DFT results

[PBEsol] ordered Hf0.25Zr0.25Ti0.5GeSi (C2, #5): average distance from Hf to its 10 nearest neighbors = 2.780 Å, average distance from Zr to its 10 nearest neighbors = 2.786 Å